Calculated properties

W$_{7}$Ge [P4/nmm, #129] was studied in r2SCAN, where its formation energy equals 0.0 eV/atom.
Within r2SCAN, Zr$_{2}$ScBa$_{2}$N$_{3}$ [P4/nmm, #129] is found to have a formation energy of -1.3 eV/atom.
Within r2SCAN, Pb2Zr2O7 [Fd-3m] is found to have a formation energy of -2.4 eV/atom.
Within r2SCAN+D4, trigonal Ge$_{2}$Sb$_{2}$Te$_{5}$ is found to have a formation energy of -0.1 eV/atom. Experimentally, it has a formation enthalpy of -96.16 kJ/mol (layered tetradymite-like, 298 K, silver-saturated, extrapolated from 455-505 K, EMF of galvanic cells).
SrGeTe$_{2}$ [R$\bar{3}$m, #166] was studied in r2SCAN+rVV10, where its formation energy equals -0.9 eV/atom.
Within r2SCAN, ThYLa$_{22}$OTe$_{46}$ [P1, #1] is found to have a formation energy of -1.6 eV/atom.
Mn$_{4}$GeAs [P4mm, #99] was studied in r2SCAN, where its formation energy equals -0.3 eV/atom.
Within HSEsol, Na$_{20}$Ag$_{4}$Ge$_{7}$RuSe$_{28}$ [P1, #1] is found to have a formation energy of -0.8 eV/atom.
Within r2SCAN, Hf$_{10}$Ge$_{6}$N [P$\bar{3}$1m, #162] (spin-paired calculation) is found to have a formation energy of -0.9 eV/atom.
BeB$_{2}$O$_{4}$ [I$\bar{4}$2d, #122] was studied in HSE06, where its formation energy equals -2.5 eV/atom.
TaHfBa$_{2}$O$_{6}$ [Fm$\bar{3}$m, #225] was studied in r2SCAN, where its formation energy equals -3.4 eV/atom.
Within r2SCAN+rVV10, Pt$_{2}$OsSb$_{2}$As$_{2}$Te$_{2}$ [P2$_{1}$, #4] is found to have a formation energy of -0.4 eV/atom.
chalcopyrite In$_{0.5}$Al$_{0.5}$As was studied in r2SCAN, where its formation energy equals -0.5 eV/atom.
Within r2SCAN+rVV10, InBiO$_{3}$ [R$\bar{3}$, #148] is found to have a formation energy of -1.5 eV/atom.
Within r2SCAN, Li7Ba6Cu3MgGe4Si2S24 [P1] is found to have a formation energy of -1.4 eV/atom.
Ba2Cu3O6 [P4212] was studied in r2SCAN, where its formation energy equals -1.6 eV/atom.